DFT (PBE) predicts that kyanite (Al₂SiO₅) [P1̄] (under uniaxial strain of +3% in the [001] direction, other dimensions fixed) (remark: doubtful) has a hole conductivity effective mass (directional harmonic mean) of 2.658 m₀ and a strain-induced change in total energy of 8.019 meV/atom.

DFT (PBEsol) gives Ba₂ZrTiO₆ [P4/mmm] (shear strain of +1.2% between the [100] and [001] directions) (remark: doubtful) a hole conductivity effective mass (directional harmonic mean) of 1.234 m₀.

DFT (PBEsol) gives KGaGeO₄ [P6₃] (remark: doubtful) a hole conductivity effective mass (directional harmonic mean) of 2.793 m₀.

DFT (PBE) gives InScN2 [P3m1] a hole conductivity effective mass (directional harmonic mean) of 0.615 m₀.

GLLB-SC predicts that Ga₂AlAs₃ [Imm2] (+2% equibiaxial strain in (001), other strain components zero) has a hole conductivity effective mass (directional harmonic mean) of 0.147 m₀.

DFT (PBE) gives NaTlZn₂F₆ [Pmm2] (under 5 GPa pressure) (remark: doubtful) a hole conductivity effective mass (directional harmonic mean) of 1.512 m₀.

rev-vdW-DF2 gives Mo₄Se₅S₃ [Cm] (uniaxial strain ε = +1% along [010]) a hole conductivity effective mass (directional harmonic mean) of 0.892 m₀, a strain-induced change in total energy of 0.977 meV/atom and a uniaxial stress σ (positive in tension) of 1.688 GPa.

DFT (PBEsol) predicts that an ultrathin sheet of ScTeI has a hole conductivity effective mass (directional harmonic mean) of 0.372 m₀ and an average in-plane Young's modulus of the sheet of 36.36 N/m.

DFT-LDA predicts that Cs2TiF6 [P-3m1] (on the lattice of Cs2ZrF6) (remark: doubtful) has a hole conductivity effective mass (directional harmonic mean) of 4.629 m₀.

revPBE gives GaAl3B2As6 [Cm] (-1.5% biaxial strain in the (001) plane, other dimensions held) a hole conductivity effective mass (directional harmonic mean) of 0.238 m₀.

GFN1-xTB (tight binding) predicts that TiSi₄C₅ [I4̄m2] has a hole conductivity effective mass (directional harmonic mean) of 1.097 m₀, a Hill-averaged shear modulus GH of 92.61 GPa, an E_Hill of 238.7 GPa, a stiffness matrix element C11 of 373.0 GPa and a stiffness matrix element C12 of 72.30 GPa.

TPSS predicts that Sc₂InAlO₆ [P6̄m2] has a hole conductivity effective mass (directional harmonic mean) of 1.288 m₀.

optB88-vdW predicts that YAlGa₂N₄ [I4̄] (uniaxial strain ε = -0.8% along [001]) has a hole conductivity effective mass (directional harmonic mean) of 1.730 m₀.

DFT (PBEsol) predicts that ZrSiC₂ [P3m1] has a hole conductivity effective mass (directional harmonic mean) of 0.802 m₀.

PBEsol+D3(BJ) predicts that AlSe [C2/m] has a hole conductivity effective mass (directional harmonic mean) of 0.444 m₀.

DFT (PBEsol) predicts that HfTiSn₂O₈ [P3m1] (under uniaxial strain of +1.5% in the [0001] direction, other dimensions fixed) has a hole conductivity effective mass (directional harmonic mean) of 2.969 m₀, a strain-induced change in total energy of 2.057 meV/atom and a uniaxial stress σ (positive in tension) of 1.557 GPa.

mBJ predicts that Sn6SiO8 [P63mc] (-2.4% biaxial strain in the (0001) plane) (remark: doubtful) has a hole conductivity effective mass (directional harmonic mean) of 1.195 m₀.

DFT (PBE) predicts that sulvanite copper niobium sulfide has a hole conductivity effective mass (directional harmonic mean) of 0.831 m₀.

DFT (PBE) predicts that InGa3Al2P2As4 [P1] has a hole conductivity effective mass (directional harmonic mean) of 0.171 m₀.

DFT (PBEsol) predicts that Na₃H₆TaO₇ [R3] (remark: doubtful) has a hole conductivity effective mass (directional harmonic mean) of 4.674 m₀.

GFN1-xTB (tight binding) gives β-silicon nitride (shear strain of +0.75% between the [112̄0] and [11̄00] directions) a hole conductivity effective mass (directional harmonic mean) of 1.702 m₀, a strain-induced change in total energy of 0.160 meV/atom and a shear component of the stress tensor of 0.604 GPa.

DFT (PBEsol) predicts that ZrGeO4 [I41/a] (+0.75% uniaxial strain along [001]) (remark: doubtful) has a hole conductivity effective mass (directional harmonic mean) of 1.450 m₀.

DFT (PBE) predicts that Y₂BiAlO₆ [Fm3̄m] (remark: doubtful) has a hole conductivity effective mass (directional harmonic mean) of 1.432 m₀.

DFT (PBEsol) predicts that Zn5S2Se2Te [I-4m2] (remark: doubtful) has a hole conductivity effective mass (directional harmonic mean) of 0.275 m₀.